compound	symmetry	case	method	remark	result
Ti(0001) with its terrace covered by 0.8 Cl per nm²	-	etch step *TiCl + *Cl → TiCl2(g) (the Ti is an adatom, and takes Cl from the terrace), 1.19 nm² supercell	r2SCAN+rVV10	r2SCAN+rVV10's magnetism here may be an artefact; the saddle may be that of another motion	Ti-Cl distance at the transition state (a bond that the reaction forms) 3.90 Å; Ti-Cl distance at the transition state (a bond that the reaction breaks, shortest of 3) 2.45 Å; Ti-Cl distance at the transition state (a bond that the reaction breaks, longest of 3) 3.15 Å; lower bound on the transition state's imaginary frequency 70 cm-1
hydroxylated wurtzite ZnO(0001), with 5.6 bridging OH per nm²	-	C atom (in C2H5Zn; bonded to 2 H, C and Zn) of the adsorbed product of the step O-H* + ZnEt2 → O-ZnEt* + C2H6, coverage 0.92 per nm²	PBEsol ΔSCF on r2SCAN+rVV10 geometries	its lab check passed, but had no case like this; the slab has an unscreened polarization field; the slab's own field lowers the top's lines by roughly 0.2 eV against the substrate's; the product may have lower forms	core-level C 1s binding energy (from the vacuum level of the adsorbate-free surface, calibrated to one measured line) 287.29 eV
Pca21-phase ZrO2 doped with 3.12% Al and 3.12% Ga (cation-site basis) and containing 1.56% compensating O vacancies (O-site basis)	-	zero stress, single Zr30AlGaO63 SQS, single domain, axis 1 ∥ long axis, axis 3 ∥ P (fluorite reference)	r2SCAN+rVV10	not checked against measurements; functionals disagree widely	piezoelectric constant d33 -2.2 pm/V; piezoelectric constant d33,f of a clamped film (along c) -4.47 pm/V
NH2 on Se's site in free-standing monolayer 2H-MoSe2	-	-	r2SCAN+rVV10 with spin–orbit coupling	such values missed their lab check	transition level above valence band (+1/0) 0.77 eV; transition level below conduction band (+1/0) 0.69 eV; transition level relative to the vacuum level (+1/0) -4.71 eV; transition level above valence band (0/-1) 1.62 eV; transition level below conduction band (0/-1) -0.16 eV; transition level relative to the vacuum level (0/-1) -3.86 eV
gaseous ZnCl2(PH3)	-	name: dichloro(phosphine)zinc	ωB97M-V without VV10//ωB97X-D3(BJ)	not checked against measurements	mean static electronic polarizability 12.2 Å³
gaseous AsHF	-	name: fluorohydridoarsenic	B2GP-PLYP-D3(BJ)//ωB97X-D3(BJ)	not checked against measurements	vertical ionization energy 9.29 eV; adiabatic ionization energy 9.21 eV; vertical electron affinity 1.02 eV; adiabatic electron affinity 1.14 eV; anion vertical detachment energy 1.21 eV
formation of the BHBr⁺/Br⁻ ion pair in electron collisions with free BHBr2 molecules	-	-	CCSD(T)//ωB97X-D3(BJ)	not checked against measurements	thermochemical threshold energy at 0 K 8.53 eV
aqueous SiH(SiH3)F-SiH3	-	before any attack on the bond shown by the dash	B3LYP-D4/C-PCM	-	Si-Si distance (bond to the leaving group) 2.352 Å
Ge-substituted Pbca ZrO2 (antipolar orthorhombic), Ge/(all cations) = 6.25%	-	epitaxial constraint: polar phase (001), biaxial strain 0%, orientation of lowest energy for this phase, 1 SQS, Zr30Ge2O64	HSE06 on r2SCAN+rVV10 geometries	not checked against measurements	highest filled level relative to the polar Pca21 film's (aligned at the anions) 0.13 eV; lowest empty level relative to the polar Pca21 film's (aligned at the anions) -0.38 eV
HfCl4-adsorbed hydroxylated m-HfO2 (-111) surface, 2.3 bridging and 2.3 terminal OH groups/nm²	-	undissociated, 0.76 molecules/nm²	RPA+rSE@PBEsol//r2SCAN+rVV10	not checked against measurements; partly dissociated, with a bond stretched by over 18%; at best metastable, as a reacted form is lower in r2SCAN+rVV10; a bond of the surface opens	adsorption energy (negative if bound) -3.17 eV
(110)-oriented Mo surface carrying 50% of a monolayer of O in threefold hollows with 2×1 ordering	-	reaction HfCl4 → HfCl3* + Cl* (dissociative adsorption), 1.12 nm² supercell	r2SCAN+rVV10	other bonds change too	zero-point correction to the activation barrier (from the start of the path) -0.01 eV; zero-point correction to the transition-state energy (relative to the separated reactants) 0.02 eV; zero-point correction to the reaction energy (from the separated reactants to the product) 0.02 eV
beta-Si3N4	-	point defect Sb_N, charge -1, spin 1/2, on the N site with 3 Si at a mean 1.74 Å, about Cs symmetry, nucleus: Si with 4 N at 1.73 to 1.74 Å, 4.59 Å from the atom with the most spin	HSE06	this charge is never the stable one; the isotropic part lacks core polarization	principal ²⁹Si hyperfine value (smallest in size) -52.7 MHz; principal ²⁹Si hyperfine value (middle in size) -53.0 MHz; principal ²⁹Si hyperfine value (largest in size) -63.0 MHz
reaction Rh(hfac)* + O* → Rh* + CF3C(O)2CHC(CF3)O* on Rh(211)	-	hfac: hexafluoroacetylacetonate	RPBE//rev-vdW-DF2	-	activation barrier from the separately adsorbed reactants 1.94 eV
gas-phase dissociative ionization e⁻ + InH2(NEt2) → InH(NEt2) + H⁺ + 2 e⁻	-	-	ωB97M-V//ωB97X-D3(BJ)	not checked against measurements	thermochemical threshold energy at 0 K 16.52 eV
TiO2 in the rutile structure with Al on 2 of the Ti sites and 1 O site left vacant in 16 formula units	-	Cm (No. 8), one SQS, σ_ij = 0, ideal rutile frame with a ≤ b	LDA	the same calculation in r2SCAN+rVV10 missed its lab check; the cell is polar, so this may be a frozen ferroelectric's response; undoped rutile TiO2 comes out much too soft	soft-mode frequency along a 70 cm-1; soft-mode frequency along b 70 cm-1; soft-mode frequency along c 88 cm-1; soft-mode share of the ionic permittivity along a 0.47; soft-mode share of the ionic permittivity along b 0.47; soft-mode share of the ionic permittivity along c 0.14
the reaction SiI3OC(CH3)(CHC(CH3)(O))* → acac* + SiI3* on Co/Si-terminated CoSi(100)	-	acac: acetylacetonate	RPBE//rev-vdW-DF2	only an estimate, as no saddle converged; further bonds break past the saddle	energy of the transition state relative to the gas-phase reactant 0.16 eV
C	Fd-3m	point defect Nb_C, charge-state-specific ground-state geometry	HSE06	-	lowest principal value of the elastic dipole (positive if it expands the crystal) (charge +1, Fermi level at the valence band top) 19.1 eV; middle principal value of the elastic dipole (positive if it expands the crystal) (charge +1, Fermi level at the valence band top) 53.6 eV; highest principal value of the elastic dipole (positive if it expands the crystal) (charge +1, Fermi level at the valence band top) 53.6 eV
gas-phase reaction between InCl3 and SiH3 yielding InCl2 and SiH3Cl by abstraction	-	-	PW6B95-D3(BJ)//ωB97X-D3(BJ)	the same calculation in ωB97M-V missed its lab check on activation energies	activation enthalpy at 298 K (from separated reactants, doublet path) -39.1 kJ/mol
Ni4YB	P6/mmm	-	r2SCAN	-	lattice constant a 4.9443 Å; lattice constant c 6.8858 Å
CF2 adsorbate on a clean TiSi2(001) substrate (C54 phase)	-	undissociated, 0.64 molecules/nm²	r2SCAN+rVV10	not checked against measurements; a lower site may have been missed; the thin slab distorts; the surface is metastable, as it has a lower form; at best metastable, as a reacted form is lower in r2SCAN+rVV10	adsorption energy (negative if bound) -2.81 eV
GeO2 on Ge(111)	-	Ge atom (bonded to 4 O at 1.72 to 1.74 Å; 3.6 Å into the amorphous GeO2 from the interface) in a stack	r2SCAN ΔSCF on HSE06 geometries	atoms' shifts narrowly missed their lab check; one small model of the interface; includes this model's interface dipole	core-level Ge 2p binding-energy shift (relative to the mean line inside the Ge) 2.09 eV
indium gallium oxide (amorphous, 2 In per 1 Ga)	-	O atom (of a hydroxyl; neighbours In at 2.20 Å (which has 5 O), In at 2.23 Å (6 O), In at 2.25 Å (6 O); H at 1.012 Å; 1.01 Å from the defect) at an O vacancy holding two H (charge +2; as one H on metal and a hydroxyl; the missing O was bonded to 4 In; nearest metals In at 2.1 Å, In at 2.2 Å, In at 2.3 Å, In at 2.6 Å and In at 3.6 Å)	HSE06 ΔSCF on r2SCAN geometries	a learned potential made the glass; without the cell's charged background, about 0.2 eV higher per unit of positive charge	core-level O 1s binding-energy shift (relative to its element's mean in the defect-free film) 1.40 eV
aqueous Si(OH)3-OSi(OH)3 + HF2⁻ reaction (Si–O cleavage, SiO2 cluster model)	-	no further explicit waters, etchant at 1 mol/L, associative path	r2SCAN-D4/SMD//B3LYP-D4	this method missed its lab check; with so few waters the separated reactants lie too high, so the etchant seems too reactive	Gibbs energy barrier at 25 °C (largest rise from the reactants or any minimum reached first) 46.0 kJ/mol; log10 of the Eyring rate per bond in s⁻¹ (25 °C, 1 mol/L of etchant) 4.7
the reaction CO2* → CO* + O* on Si-terminated Mo3Si(110)	-	-	r2SCAN+rVV10//rev-vdW-DF2	the same calculation in rev-vdW-DF2 missed its lab check	activation barrier from the adsorbed reactant 0.41 eV; energy of the transition state relative to the gas-phase reactant -0.07 eV